First-principles data

Within r²SCAN, ScTi₅N₆ [C2/m] is found to have a nearest neighbours (Ti–N) of 2.10 Å and a nearest neighbours (Sc–N) of 2.16 Å.
Sr2CuZn3Ge4 [P-4m2] was studied in r²SCAN, where its nearest neighbours (Zn–Ge) equals 2.49 Å, its nearest neighbours (Cu–Ge) equals 2.55 Å and its nearest neighbours (Sr–Ge) equals 3.29 Å.
Within r2SCAN+rVV10, Gd₈CrTe₁₃Cl [Cmc2₁] is found to have a nearest neighbours (Cr–Te) of 2.69 Å, a nearest neighbours (Gd–Cl) of 2.81 Å and a nearest neighbours (Gd–Te) of 3.08 Å.
Within r²SCAN, Ti3V2Ga6 [Pmmn] is found to have a nearest neighbours (Ga–Ga) of 2.54 Å, a nearest neighbours (V–Ga) of 2.56 Å and a nearest neighbours (Ti–Ga) of 2.63 Å.
Within r2SCAN+rVV10, K2Eu2BiSb [P4mm] is found to have a nearest neighbours (Eu–Sb) of 3.25 Å, a nearest neighbours (Eu–Bi) of 3.30 Å, a nearest neighbours (K–Bi) of 3.52 Å and a nearest neighbours (K–Sb) of 3.52 Å.
BaSrAu₂P₂ [P-3m1] was studied in r²SCAN, where its nearest neighbours (Au–P) equals 2.53 Å, its nearest neighbours (Sr–Au) equals 3.28 Å and its nearest neighbours (Ba–P) equals 3.41 Å.
Within r²SCAN, Nb₄RuIr₃ [Pmmm] is found to have a nearest neighbours (Nb–Ir) of 2.78 Å and a nearest neighbours (Nb–Ru) of 2.78 Å.
Within r²SCAN, Cs₂W₃O₉(TeO₃) [P6₃] is found to have a nearest neighbours (W–O) of 1.74 Å, a nearest neighbours (Te–O) of 1.89 Å and a nearest neighbours (Cs–O) of 3.05 Å.
CrFe₁₄Ge [Cmmm] was studied in r²SCAN, where its nearest neighbours (Fe–Fe) equals 2.45 Å, its nearest neighbours (Cr–Fe) equals 2.49 Å and its nearest neighbours (Fe–Ge) equals 2.49 Å.
Rb2LiPbBr5 [Cmc21] was studied in r2SCAN+rVV10, where its nearest neighbours (Li–Br) equals 2.44 Å, its nearest neighbours (Pb–Br) equals 2.92 Å and its nearest neighbours (Rb–Br) equals 3.33 Å.
TiV₂Co₉ [P4/mmm] was studied in r²SCAN, where its nearest neighbours (V–Co) equals 2.45 Å, its nearest neighbours (Co–Co) equals 2.47 Å and its nearest neighbours (Ti–Co) equals 2.50 Å.
C₁₄H₁₃N₄O₆V [P-1] was studied in r2SCAN+rVV10, where its nearest neighbours (C–H) equals 1.08 Å, its nearest neighbours (O–N) equals 1.23 Å, its nearest neighbours (C–N) equals 1.30 Å, its nearest neighbours (C–O) equals 1.31 Å, its nearest neighbours (C–C) equals 1.38 Å and its nearest neighbours (V–O) equals 1.58 Å.
Within r²SCAN, Ti₃MnB₄ [Pmmm] is found to have a nearest neighbours (B–B) of 1.76 Å, a nearest neighbours (Mn–B) of 2.29 Å and a nearest neighbours (Ti–B) of 2.34 Å.
WMo₈ [I4/mmm] was studied in r²SCAN, where its nearest neighbours (Mo–Mo) equals 2.73 Å and its nearest neighbours (W–Mo) equals 2.73 Å.
Mg₈AuAl₂ [Immm] was studied in r²SCAN, where its nearest neighbours (Mg–Au) equals 2.68 Å, its nearest neighbours (Mg–Al) equals 2.91 Å and its nearest neighbours (Mg–Mg) equals 2.99 Å.
YFe₃Si₂ [P6/mmm] was studied in r²SCAN, where its nearest neighbours (Fe–Si) equals 2.40 Å and its nearest neighbours (Y–Si) equals 2.96 Å.
Within r²SCAN, Zr₁₀Ga₆N [P-31m] is found to have a nearest neighbours (Zr–N) of 2.33 Å, a nearest neighbours (Zr–Ga) of 2.80 Å and a nearest neighbours (Zr–Zr) of 2.86 Å.
Within r²SCAN, C14 Laves phase TbRe₂ is found to have a nearest neighbours (Re–Re) of 2.64 Å and a nearest neighbours (Tb–Re) of 3.14 Å.
Nb₂Ru₃Zn₂ [C2/m] was studied in r²SCAN, where its nearest neighbours (Zn–Zn) equals 2.53 Å, its nearest neighbours (Ru–Zn) equals 2.58 Å and its nearest neighbours (Nb–Ru) equals 2.61 Å.
Within r²SCAN, Y₃Co₆Ge₅ [Pmmn] is found to have a nearest neighbours (Co–Co) of 2.33 Å, a nearest neighbours (Co–Ge) of 2.36 Å and a nearest neighbours (Y–Ge) of 2.95 Å.
Within r²SCAN, Au₃Zn₈ [C2/m] is found to have a nearest neighbours (Zn–Zn) of 2.70 Å and a nearest neighbours (Au–Zn) of 2.71 Å.
Within r2SCAN+rVV10, KPbPaS₄ [Imma] is found to have a nearest neighbours (Pa–S) of 2.57 Å, a nearest neighbours (Pb–S) of 2.95 Å and a nearest neighbours (K–S) of 2.97 Å.
Within r²SCAN, ZrVGe [P4/nmm] is found to have a nearest neighbours (V–Ge) of 2.61 Å and a nearest neighbours (Zr–Ge) of 2.76 Å.
Na₂SnO₃ [C2/m] was studied in r²SCAN, where its nearest neighbours (Sn–O) equals 2.10 Å and its nearest neighbours (Na–O) equals 2.28 Å.